Simulation summary

formula & symmetry & method & formation energy per atom [eV/atom] \\
\hline
Co₂(AsO₄)F & I4₁/amd, no. 141 & r²SCAN+rVV10 & -1.5 \\
ScV₄N₅ & R3̄m, no. 166 & r²SCAN & -1.4 \\
Ti₄CrSi₃ & I4/mcm, no. 140 & r²SCAN & -0.7 \\
Rb₂Ti₃Ru₃Te₆ & P6̄, no. 174 & r²SCAN & -0.8 \\
ZrMn₆Ge₆ & P6/mmm, no. 191 & r²SCAN & -0.3 \\
Al(OH)F2 & C2/m & r²SCAN & -2.9 \\
MnPt₃O₄ & Cmmm, no. 65 & r²SCAN+U & -0.9 \\
laurionite-type Ba(OH)I & - & r²SCAN+rVV10 & -2.1 \\
SrCd₂I₆ & P3̄m1, no. 164 & r²SCAN+rVV10 & -1.1 \\
He₂NiO₂ & R3̄m, no. 166 & r²SCAN+rVV10 & -0.5 \\
CsAu & P6₃/mmc, no. 194 & GGA-PBE & -0.3 \\
ordered Hf₀.₅Zr₀.₅Os₂ & P3̄m1, no. 164 & r²SCAN & -0.4 \\
Cs3PO3S & Pnma & r²SCAN & -2.1 \\
ErHCl & R3̄m, no. 166 & rev-vdW-DF2 & -1.5 \\
Tl₂Mg₃(CN₂)₄ & C2/m, no. 12 & r²SCAN+rVV10 & -0.5 \\
Li₂Ba₂BeSi₅O₁₄ & P2, no. 3 & r²SCAN & -3.0 \\